Simulation summary

- Zn3Sr (space group R-3m, rhombohedral): PBEsol bulk modulus B0 48 GPa
- Cs3ClBr2 (space group P-3m1): PET-MAD-S 1.6+D3(BJ) (machine-learned potential) second-order elastic constant C44 10.82 GPa, Hill-averaged Poisson ratio 0.308, vL (polycrystal) 2.382 km s⁻¹, isotropic aggregate VS 1.256 km s⁻¹, Debye characteristic temperature from elastic data 117.1 K
- CoAg2Cu (space group R3m), (11-20) surface, 5.4 Å film: HSE06 (remark: doubtful) D(E) averaged from about 0.2 eV below to about 0.2 eV above EF 0.341 states/eV per atom, spin polarization ratio near the Fermi energy -15.59 %
- AuTi2 (space group I4/mmm, tetragonal): HSE06 computed energy gap 0.00 eV
- AgLi2NaI4 (space group I-42m, tetragonal): PBEsol harmonic mean of the directional hole effective masses 0.998 m₀, GH 3.47 GPa, VRH-averaged elastic modulus E 9.74 GPa, second-order elastic constant C11 20.36 GPa, second-order elastic constant C12 15.16 GPa
- Ti3Ni (space group Pm-3n), Hf substituting for Ti, 1 in 24: PBEsol D(E) averaged from about 0.4 eV below to about 0.4 eV above EF 1.292 states/eV per atom
- monoclinic Ag2CO3, Se incorporated on the C sublattice, substitution level 1/6: DD-r²SCANH computed widest band gap in the vicinity of the Fermi level 2.963 eV, computed ε(lowest unoccupied) − ε(highest occupied) 2.963 eV; vs lab value: undoped Ag2CO3 (monoclinic, P21/m): band gap 2.5 eV
- (100)-oriented ordered CdS0.2Se0.8 surface (space group I-4, tetragonal), 19.1 Å slab: vdW-DF2 (remark: doubtful: it includes the strain energy of another functional's geometry) E_surf 0.65 J/m^2
- CrW8 (space group I4/mmm, tetragonal): PBEsol D(E) averaged from about 0.4 eV below to about 0.4 eV above EF 0.565 states/eV per atom
- La4Te7 (space group Cmm2), neutral Te vacancy (6-fold site), 33-atom cell: r²SCAN+D3(BJ)-ATM D(E) averaged from about 0.4 eV below to about 0.4 eV above EF 0.198 states/eV per atom
- Al2Ga4N3P3 (space group R3, rhombohedral), C incorporated on the N sublattice, substitution level 1/6: N12 substitution energy E_sub 1.64 eV
- MoVTa4C4 (space group P-1, triclinic): HSE06 D(E) averaged from about 0.4 eV below to about 0.4 eV above EF 0.458 states/eV per atom